Computed values

According to PBEsol, Cd3Zn5Te8 in P1, No. 1 has an energy relative to the composition-weighted average of ZnTe and CdTe in their I4/m forms of 8.960 meV per atom and a m_h* (harmonic average over directions) of 0.282 m0.